Relaxed structures from a DFT study of cyclo[C(CHCH2)CH(O)CHCHCH] adsorbed on Rh(100)

They can include metastable forms and reference structures, such as a clean host or a free molecule. Learned potentials proposed many of the starting structures, and made any amorphous part.

A slab (C7H7ORh80), relaxed in rev-vdW-DF2 with the first 48 atoms held:
95
Lattice="10.7803 0 0 0 10.7803 0 0 0 25" pbc="T T F"
Rh 0 0 6
Rh 2.695 0 6
Rh 5.39 0 6
Rh 8.085 0 6
Rh 0 2.695 6
Rh 2.695 2.695 6
Rh 5.39 2.695 6
Rh 8.085 2.695 6
Rh 0 5.39 6
Rh 2.695 5.39 6
Rh 5.39 5.39 6
Rh 8.085 5.39 6
Rh 0 8.085 6
Rh 2.695 8.085 6
Rh 5.39 8.085 6
Rh 8.085 8.085 6
Rh 1.347 1.347 7.906
Rh 4.043 1.347 7.906
Rh 6.738 1.347 7.906
Rh 9.433 1.347 7.906
Rh 1.347 4.043 7.906
Rh 4.043 4.043 7.906
Rh 6.738 4.043 7.906
Rh 9.433 4.043 7.906
Rh 1.347 6.738 7.906
Rh 4.043 6.738 7.906
Rh 6.738 6.738 7.906
Rh 9.433 6.738 7.906
Rh 1.347 9.433 7.906
Rh 4.043 9.433 7.906
Rh 6.738 9.433 7.906
Rh 9.433 9.433 7.906
Rh 0 0 9.811
Rh 2.695 0 9.811
Rh 5.39 0 9.811
Rh 8.085 0 9.811
Rh 0 2.695 9.811
Rh 2.695 2.695 9.811
Rh 5.39 2.695 9.811
Rh 8.085 2.695 9.811
Rh 0 5.39 9.811
Rh 2.695 5.39 9.811
Rh 5.39 5.39 9.811
Rh 8.085 5.39 9.811
Rh 0 8.085 9.811
Rh 2.695 8.085 9.811
Rh 5.39 8.085 9.811
Rh 8.085 8.085 9.811
Rh 1.345 1.339 11.737
Rh 9.425 1.347 11.717
Rh 1.352 4.037 11.731
Rh 4.035 4.042 11.743
Rh 6.735 4.043 11.73
Rh 9.438 4.045 11.718
Rh 1.353 6.74 11.724
Rh 4.053 6.74 11.742
Rh 6.74 6.736 11.734
Rh 9.434 6.737 11.717
Rh 1.355 9.433 11.731
Rh 6.739 9.431 11.736
Rh 9.438 9.43 11.719
Rh 6.713 1.345 11.755
Rh 4.033 1.36 11.755
Rh 4.055 9.46 11.772
Rh 8.1 2.696 13.534
Rh 10.744 2.699 13.536
Rh 0.001 5.395 13.549
Rh 2.687 5.42 13.539
Rh 8.105 5.394 13.545
Rh 8.1 8.082 13.548
Rh 8.109 10.774 13.544
Rh 10.773 10.768 13.543
Rh 2.698 0.013 13.643
Rh 5.415 5.367 13.631
Rh 0.004 8.081 13.551
Rh 2.69 8.085 13.551
Rh 5.4 8.069 13.558
Rh 5.422 10.764 13.624
Rh 2.636 2.73 13.657
Rh 5.408 2.725 13.655
O 5.421 0.212 15.572
C 2.956 0.587 15.673
C 2.182 1.819 15.691
C 4.43 2.509 15.689
C 3.045 2.968 15.717
C 5.58 3.352 15.733
C 5.502 4.814 15.687
H 1.123 1.854 15.954
C 4.395 1.007 16.057
H 6.523 2.896 16.06
H 2.736 3.947 16.092
H 4.569 5.258 16.064
H 6.387 5.325 16.085
H 2.551 10.486 16.189
H 4.456 0.964 17.174

A slab (C7H7ORh80), relaxed in rev-vdW-DF2 with the first 48 atoms held:
95
Lattice="10.7803 0 0 0 10.7803 0 0 0 25" pbc="T T F"
Rh 0 0 6
Rh 2.695 0 6
Rh 5.39 0 6
Rh 8.085 0 6
Rh 0 2.695 6
Rh 2.695 2.695 6
Rh 5.39 2.695 6
Rh 8.085 2.695 6
Rh 0 5.39 6
Rh 2.695 5.39 6
Rh 5.39 5.39 6
Rh 8.085 5.39 6
Rh 0 8.085 6
Rh 2.695 8.085 6
Rh 5.39 8.085 6
Rh 8.085 8.085 6
Rh 1.347 1.347 7.906
Rh 4.043 1.347 7.906
Rh 6.738 1.347 7.906
Rh 9.433 1.347 7.906
Rh 1.347 4.043 7.906
Rh 4.043 4.043 7.906
Rh 6.738 4.043 7.906
Rh 9.433 4.043 7.906
Rh 1.347 6.738 7.906
Rh 4.043 6.738 7.906
Rh 6.738 6.738 7.906
Rh 9.433 6.738 7.906
Rh 1.347 9.433 7.906
Rh 4.043 9.433 7.906
Rh 6.738 9.433 7.906
Rh 9.433 9.433 7.906
Rh 0 0 9.811
Rh 2.695 0 9.811
Rh 5.39 0 9.811
Rh 8.085 0 9.811
Rh 0 2.695 9.811
Rh 2.695 2.695 9.811
Rh 5.39 2.695 9.811
Rh 8.085 2.695 9.811
Rh 0 5.39 9.811
Rh 2.695 5.39 9.811
Rh 5.39 5.39 9.811
Rh 8.085 5.39 9.811
Rh 0 8.085 9.811
Rh 2.695 8.085 9.811
Rh 5.39 8.085 9.811
Rh 8.085 8.085 9.811
Rh 4.022 1.33 11.746
Rh 6.737 1.348 11.722
Rh 9.435 1.354 11.729
Rh 1.344 4.042 11.738
Rh 4.038 4.038 11.722
Rh 6.738 4.04 11.717
Rh 1.347 6.75 11.742
Rh 4.031 6.749 11.732
Rh 6.74 6.737 11.72
Rh 9.431 6.726 11.731
Rh 1.344 9.44 11.725
Rh 4.045 9.436 11.729
Rh 6.745 9.438 11.72
Rh 9.434 9.432 11.748
Rh 1.341 1.326 11.755
Rh 9.449 4.057 11.752
Rh 5.398 0.003 13.542
Rh 8.078 2.701 13.547
Rh 2.72 5.371 13.541
Rh 5.39 5.386 13.546
Rh 8.061 5.38 13.546
Rh 5.403 8.077 13.536
Rh 2.701 0.023 13.643
Rh 8.054 0.024 13.555
Rh 2.697 2.698 13.554
Rh 5.39 2.697 13.552
Rh 10.777 2.698 13.552
Rh 2.731 8.045 13.598
Rh 8.042 8.075 13.561
Rh 10.768 8.08 13.614
Rh 10.775 0.043 13.703
Rh 10.773 5.387 13.676
O 2.52 9.354 15.206
C 9.779 8.686 15.521
C 9.841 10.154 15.599
C 0.69 6.773 15.743
C 0.344 8.165 15.668
C 10.569 5.669 15.794
H 8.882 8.135 15.839
C 0.429 10.56 15.752
H 1.757 6.563 15.896
H 8.987 10.749 15.94
H 9.514 5.868 16.014
C 1.308 9.331 15.969
H 0.712 0.717 16.235
H 0.174 4.742 16.229
H 1.626 9.276 17.034

A slab (C7H7ORh80), relaxed in rev-vdW-DF2 with the first 48 atoms held:
95
Lattice="10.7803 0 0 0 10.7803 0 0 0 25" pbc="T T F"
Rh 0 0 6
Rh 2.695 0 6
Rh 5.39 0 6
Rh 8.085 0 6
Rh 0 2.695 6
Rh 2.695 2.695 6
Rh 5.39 2.695 6
Rh 8.085 2.695 6
Rh 0 5.39 6
Rh 2.695 5.39 6
Rh 5.39 5.39 6
Rh 8.085 5.39 6
Rh 0 8.085 6
Rh 2.695 8.085 6
Rh 5.39 8.085 6
Rh 8.085 8.085 6
Rh 1.347 1.347 7.906
Rh 4.043 1.347 7.906
Rh 6.738 1.347 7.906
Rh 9.433 1.347 7.906
Rh 1.347 4.043 7.906
Rh 4.043 4.043 7.906
Rh 6.738 4.043 7.906
Rh 9.433 4.043 7.906
Rh 1.347 6.738 7.906
Rh 4.043 6.738 7.906
Rh 6.738 6.738 7.906
Rh 9.433 6.738 7.906
Rh 1.347 9.433 7.906
Rh 4.043 9.433 7.906
Rh 6.738 9.433 7.906
Rh 9.433 9.433 7.906
Rh 0 0 9.811
Rh 2.695 0 9.811
Rh 5.39 0 9.811
Rh 8.085 0 9.811
Rh 0 2.695 9.811
Rh 2.695 2.695 9.811
Rh 5.39 2.695 9.811
Rh 8.085 2.695 9.811
Rh 0 5.39 9.811
Rh 2.695 5.39 9.811
Rh 5.39 5.39 9.811
Rh 8.085 5.39 9.811
Rh 0 8.085 9.811
Rh 2.695 8.085 9.811
Rh 5.39 8.085 9.811
Rh 8.085 8.085 9.811
Rh 4.042 1.347 11.715
Rh 6.745 1.346 11.727
Rh 9.432 1.334 11.742
Rh 1.347 4.034 11.718
Rh 6.735 4.042 11.721
Rh 9.423 4.034 11.716
Rh 4.045 4.051 11.717
Rh 1.351 6.735 11.729
Rh 6.735 6.75 11.734
Rh 9.425 6.742 11.723
Rh 4.027 6.754 11.741
Rh 1.356 9.431 11.742
Rh 4.019 9.435 11.745
Rh 6.733 9.433 11.73
Rh 1.33 1.333 11.751
Rh 9.455 9.446 11.772
Rh 5.395 0.005 13.534
Rh 2.71 2.72 13.53
Rh 5.393 2.7 13.547
Rh 10.766 2.718 13.543
Rh 2.696 5.372 13.546
Rh 8.078 5.377 13.543
Rh 10.769 5.353 13.525
Rh 5.372 8.079 13.547
Rh 2.796 0.024 13.588
Rh 8.076 2.695 13.553
Rh 5.389 5.39 13.552
Rh 0.004 8.009 13.575
Rh 8.049 8.046 13.597
Rh 8.06 10.775 13.613
Rh 10.74 0.003 13.76
Rh 2.686 8.084 13.765
O 1.578 0.357 15.182
C 8.345 9.704 15.436
H 8.22 8.575 15.509
C 0.249 7.89 15.64
C 1.698 7.611 15.728
C 0.087 9.336 15.664
C 9.701 10.167 15.692
C 2.439 8.833 15.771
C 1.438 9.963 15.987
H 7.554 10.164 16.044
H 2.069 6.644 16.073
H 10.289 7.196 16.05
H 9.8 0.337 16.227
H 3.421 8.904 16.242
H 1.475 10.278 17.053

A slab (C7H7ORh80), relaxed in rev-vdW-DF2 with the first 48 atoms held:
95
Lattice="10.7803 0 0 0 10.7803 0 0 0 25" pbc="T T F"
Rh 0 0 6
Rh 2.695 0 6
Rh 5.39 0 6
Rh 8.085 0 6
Rh 0 2.695 6
Rh 2.695 2.695 6
Rh 5.39 2.695 6
Rh 8.085 2.695 6
Rh 0 5.39 6
Rh 2.695 5.39 6
Rh 5.39 5.39 6
Rh 8.085 5.39 6
Rh 0 8.085 6
Rh 2.695 8.085 6
Rh 5.39 8.085 6
Rh 8.085 8.085 6
Rh 1.347 1.347 7.906
Rh 4.043 1.347 7.906
Rh 6.738 1.347 7.906
Rh 9.433 1.347 7.906
Rh 1.347 4.043 7.906
Rh 4.043 4.043 7.906
Rh 6.738 4.043 7.906
Rh 9.433 4.043 7.906
Rh 1.347 6.738 7.906
Rh 4.043 6.738 7.906
Rh 6.738 6.738 7.906
Rh 9.433 6.738 7.906
Rh 1.347 9.433 7.906
Rh 4.043 9.433 7.906
Rh 6.738 9.433 7.906
Rh 9.433 9.433 7.906
Rh 0 0 9.811
Rh 2.695 0 9.811
Rh 5.39 0 9.811
Rh 8.085 0 9.811
Rh 0 2.695 9.811
Rh 2.695 2.695 9.811
Rh 5.39 2.695 9.811
Rh 8.085 2.695 9.811
Rh 0 5.39 9.811
Rh 2.695 5.39 9.811
Rh 5.39 5.39 9.811
Rh 8.085 5.39 9.811
Rh 0 8.085 9.811
Rh 2.695 8.085 9.811
Rh 5.39 8.085 9.811
Rh 8.085 8.085 9.811
Rh 1.349 1.337 11.741
Rh 6.736 1.348 11.72
Rh 9.445 1.336 11.733
Rh 4.046 1.361 11.729
Rh 1.352 4.044 11.738
Rh 6.737 4.045 11.717
Rh 9.438 4.048 11.722
Rh 4.041 6.731 11.729
Rh 6.739 6.738 11.722
Rh 9.454 6.756 11.747
Rh 1.351 9.426 11.724
Rh 4.043 9.433 11.745
Rh 6.731 9.427 11.721
Rh 9.431 9.43 11.729
Rh 4.026 4.028 11.752
Rh 1.355 6.76 11.756
Rh 8.073 0.008 13.537
Rh 5.415 2.706 13.546
Rh 8.086 2.7 13.547
Rh 10.756 2.714 13.542
Rh 5.398 5.384 13.547
Rh 8.078 8.083 13.543
Rh 2.707 0.007 13.603
Rh 5.433 0.01 13.563
Rh 10.747 0.042 13.599
Rh -0.001 5.388 13.555
Rh 2.699 5.388 13.552
Rh 8.086 5.388 13.552
Rh 5.423 8.061 13.556
Rh 10.778 8.065 13.646
Rh 2.703 2.699 13.68
Rh 2.702 8.043 13.7
O 0.194 9.52 15.208
C 3.719 10.192 15.505
C 3.655 8.724 15.587
C 2.032 1.329 15.741
C 2.373 10.714 15.656
C 2.939 2.428 15.796
C 2.288 8.319 15.751
H 4.616 10.742 15.825
H 0.968 1.542 15.905
H 4.51 8.13 15.929
H 3.994 2.225 16.008
C 1.409 9.549 15.966
H 2.561 3.356 16.236
H 2.008 7.384 16.24
H 1.096 9.61 17.031

A slab (C7H7ORh80), relaxed in rev-vdW-DF2 with the first 48 atoms held:
95
Lattice="10.7803 0 0 0 10.7803 0 0 0 25" pbc="T T F"
Rh 0 0 6
Rh 2.695 0 6
Rh 5.39 0 6
Rh 8.085 0 6
Rh 0 2.695 6
Rh 2.695 2.695 6
Rh 5.39 2.695 6
Rh 8.085 2.695 6
Rh 0 5.39 6
Rh 2.695 5.39 6
Rh 5.39 5.39 6
Rh 8.085 5.39 6
Rh 0 8.085 6
Rh 2.695 8.085 6
Rh 5.39 8.085 6
Rh 8.085 8.085 6
Rh 1.347 1.347 7.906
Rh 4.043 1.347 7.906
Rh 6.738 1.347 7.906
Rh 9.433 1.347 7.906
Rh 1.347 4.043 7.906
Rh 4.043 4.043 7.906
Rh 6.738 4.043 7.906
Rh 9.433 4.043 7.906
Rh 1.347 6.738 7.906
Rh 4.043 6.738 7.906
Rh 6.738 6.738 7.906
Rh 9.433 6.738 7.906
Rh 1.347 9.433 7.906
Rh 4.043 9.433 7.906
Rh 6.738 9.433 7.906
Rh 9.433 9.433 7.906
Rh 0 0 9.811
Rh 2.695 0 9.811
Rh 5.39 0 9.811
Rh 8.085 0 9.811
Rh 0 2.695 9.811
Rh 2.695 2.695 9.811
Rh 5.39 2.695 9.811
Rh 8.085 2.695 9.811
Rh 0 5.39 9.811
Rh 2.695 5.39 9.811
Rh 5.39 5.39 9.811
Rh 8.085 5.39 9.811
Rh 0 8.085 9.811
Rh 2.695 8.085 9.811
Rh 5.39 8.085 9.811
Rh 8.085 8.085 9.811
Rh 1.368 1.33 11.746
Rh 9.433 1.348 11.722
Rh 6.735 1.354 11.729
Rh 1.352 4.038 11.722
Rh 4.046 4.042 11.738
Rh 9.432 4.04 11.717
Rh 1.359 6.749 11.732
Rh 4.044 6.75 11.742
Rh 6.74 6.726 11.731
Rh 9.43 6.737 11.72
Rh 1.346 9.436 11.729
Rh 4.046 9.44 11.725
Rh 6.736 9.432 11.747
Rh 9.426 9.438 11.72
Rh 4.049 1.326 11.755
Rh 6.721 4.057 11.752
Rh 10.772 0.003 13.542
Rh 8.092 2.701 13.547
Rh 0 5.386 13.546
Rh 2.67 5.371 13.542
Rh 8.109 5.38 13.546
Rh 10.767 8.077 13.536
Rh 2.689 0.023 13.644
Rh 8.117 0.024 13.555
Rh 0 2.697 13.552
Rh 2.693 2.698 13.554
Rh 5.393 2.698 13.552
Rh 2.659 8.044 13.598
Rh 5.403 8.08 13.613
Rh 8.128 8.075 13.561
Rh 5.394 0.043 13.703
Rh 5.397 5.387 13.677
O 2.869 9.351 15.205
C 6.391 8.684 15.521
C 6.328 10.152 15.598
C 4.702 6.768 15.744
C 5.046 8.161 15.667
C 5.605 5.665 15.795
H 7.288 8.134 15.84
C 4.959 10.556 15.753
H 3.636 6.556 15.899
H 7.181 10.747 15.94
H 6.66 5.867 16.015
C 4.081 9.326 15.969
H 4.676 0.713 16.236
H 5.222 4.738 16.232
H 3.763 9.27 17.033
